Computed values

We ran r²SCAN on r²SCAN+rVV10 geometries on Br-substituted 2H-WSe2 (P63/mmc, 6.25% of the Se sublattice, 2.0×10²¹ dopants/cm³) (non-SOC calculation, bulk layered phase, ordered array of charge-neutral dopants, undoped lattice constants from r2SCAN+rVV10) (remark: not checked against measurements) and found that its change in energy on doping of the lowest level arising from the conduction band edge splitting is -0.368 eV, its spectral weight of the lowest level of the split conduction band edge is 28 %, its energy shift on doping of the second-lowest component of the split conduction band minimum is -0.147 eV, its spectral weight (split conduction band edge, 2nd-lowest level) is 42 %, its energy shift upon doping of the third-lowest level of the split conduction band minimum is -0.081 eV and its spectral weight of level 3 (third-lowest in energy) of the split conduction band edge is 15 %.
We ran LAK on r²SCAN geometries on β-Ga2O3:Pb (C2/m) with [Pb] = 3.2×10²¹ cm⁻³ (8.33% of the Ga sites) (uncharged dopants in a regular array, each next to 6 oxygen atoms, r2SCAN lattice as before doping, mirror-only site symmetry, SOC ignored) (remark: not checked against measurements; its carriers are neither clearly free nor bound; the conduction band edge is ill-defined) and found that its doping-induced conduction band edge shift ΔEc for the lowest split level (majority spin) is -1.637 eV, its fraction of the majority-spin conduction-band-edge spectral weight in the lowest of its split levels is 52 %, its doping-induced shift of the second-lowest sublevel of the split conduction band edge (majority spin) is 0.993 eV and its majority-spin spectral weight of the second-lowest split conduction-band-edge level is 45 %.
When the F-43m phase of AlAs with Si-for-As substitution at 6.25% of the As positions (doping level 1.4×10²¹ cm⁻³) (regularly spaced neutral dopants, constrained to the pristine r2SCAN cell, no SO coupling) is calculated with r²SCAN (remark: not checked against measurements), the change in energy on doping of the lowest level arising from the conduction band edge splitting is 0.037 eV, the spectral weight of the lowest level of the split conduction band edge is 67 %, the energy shift on doping of the second-lowest component of the split conduction band minimum is 0.134 eV and the spectral weight (split conduction band edge, 2nd-lowest level) is 33 %.
We ran TASK on r²SCAN geometries on the F-43m phase of BAs with Ge-for-B substitution at 3.12% of the B positions (doping level 1.1×10²¹ cm⁻³) (regularly spaced neutral dopants, constrained to the pristine r2SCAN cell, no SO coupling) (remark: not checked against measurements) and found that its change in energy on doping of the lowest level arising from the conduction band edge splitting is -0.131 eV, its spectral weight of the lowest level of the split conduction band edge is 88 %, its energy shift on doping of the second-lowest component of the split conduction band minimum is -0.072 eV and its spectral weight (split conduction band edge, 2nd-lowest level) is 9 %.
We ran LAK on r²SCAN+rVV10 geometries on W-site-doped 2H-WSe2 (P63/mmc) with an atomic ratio Tc/(W + Tc) of 4.17% (6.7×10²⁰ cm⁻³) (bulk layered host, neutral dopants in periodic supercell geometry, lattice held at undoped r2SCAN+rVV10 values, site sym. mm2, w/o SOC) (remark: not checked against measurements; another form is close in energy, and other methods may prefer it) and found that its dopant-induced shift of the lowest split conduction-band-edge level in the minority spin channel is -0.130 eV, its minority-spin spectral weight of the lowest CBM sublevel is 39 %, its energy shift on doping of the second-lowest component of the split conduction band minimum in the minority-spin channel is 0.018 eV, its share of the conduction-band-edge spectral weight in its second-lowest split component (minority spin) is 43 %, its doping-induced shift of the third-lowest level into which the conduction band edge splits, minority spin is 0.197 eV and its SW of the third-lowest conduction-band-edge sublevel, minority spin is 10 %.
When Se-site-doped 2H-WSe2 (P63/mmc) with an atomic ratio O/(Se + O) of 2.08% (6.7×10²⁰ cm⁻³) (non-SOC calculation, bulk layered phase, ordered array of charge-neutral dopants, undoped lattice constants from r2SCAN+rVV10) is calculated with TASK on r²SCAN+rVV10 geometries (remark: not checked against measurements; the conduction band edge is ill-defined), the change in energy on doping of the lowest level arising from the conduction band edge splitting is -0.011 eV, the spectral weight of the lowest level of the split conduction band edge is 26 %, the energy shift on doping of the second-lowest component of the split conduction band minimum is 0.061 eV and the spectral weight (split conduction band edge, 2nd-lowest level) is 70 %.
When Mo-site-doped 2H-MoTe2 (P63/mmc) with an atomic ratio Os/(Mo + Os) of 4.17% (5.4×10²⁰ cm⁻³) (bulk layered host, neutral dopants in periodic supercell geometry, lattice held at undoped r2SCAN+rVV10 values, site sym. mm2, w/o SOC) is calculated with TASK on r²SCAN+rVV10 geometries (remark: not checked against measurements), the change in energy on doping of the lowest level arising from the conduction band edge splitting is -0.044 eV, the spectral weight of the lowest level of the split conduction band edge is 29 %, the energy shift on doping of the second-lowest component of the split conduction band minimum is 0.013 eV, the spectral weight (split conduction band edge, 2nd-lowest level) is 21 %, the energy shift upon doping of the third-lowest level of the split conduction band minimum is 0.078 eV and the spectral weight of level 3 (third-lowest in energy) of the split conduction band edge is 10 %.
When Re-doped HfS2 (P3̅m1), 2.08% Re_Hf, 3.1×10²⁰ cm⁻³ (non-SOC calculation, bulk layered phase, ordered array of charge-neutral dopants, undoped lattice constants from r2SCAN+rVV10) is calculated with LAK on r²SCAN+rVV10 geometries (remark: not checked against measurements), the dopant-induced shift of the lowest split conduction-band-edge level in the minority spin channel is -0.058 eV, the minority-spin spectral weight of the lowest CBM sublevel is 72 %, the energy shift on doping of the second-lowest component of the split conduction band minimum in the minority-spin channel is 0.064 eV and the share of the conduction-band-edge spectral weight in its second-lowest split component (minority spin) is 24 %.